Calculated properties

With r2SCAN, we obtain for Sc2HfPd in P4/mmm a resistivity from phonons at 300 K (in the basal plane) of 47.08 μΩ cm, a resistivity from phonons at 300 K (along c) of 127.4 μΩ cm, an electron-phonon coupling constant λ of 1.285 and an electrons' mean free path at 300 K of 2.536 nm.

Calculations on HfTe3 (hafnium tritelluride) in No. 11 with HSE06+D3(BJ) yield a formation energy of -0.78 eV/atom.

With r2SCAN+rVV10, we obtain for Sr2Sb2O2S3 in No. 12 (ε_biax = +1.2% in the (001) plane) an energy relative to the unstrained cell of 2.185 meV/atom and a mean in-plane stress, positive in tension of 1.336 GPa.

With PBEsol, we obtain for CdZnSnSe4 in No. 82 (ε_biax = -1% in the (001) plane) (remark: without LO-TO splitting) a highest zone-center phonon of 241 cm-1.

With EV93, we obtain for ScAuGe in F-43m (+1.6% uniaxial strain along [111], other dimensions held) a computed smallest direct gap of 0.855 eV.

Calculations on YInGaAlP4 in No. 6 with PBEsol (remark: doubtful) yield a static dielectric constant of 13.4.

With PBEsol, we obtain for AlIn3N4 in No. 215 (cell parameters taken from ScIn3N4) a lowest optical phonon at the zone centre (negative if imaginary) of 119.6 cm⁻¹.

Calculations on Lu2MnCo2 in No. 71 (cell parameters taken from Y2MnCo2) with PBEsol yield a density of states within about 0.2 eV of the Fermi level of 1.103 states/eV per atom, a spin polarisation near the Fermi level of -15.14 % and a largest spin moment on one atom of 2.585 μB.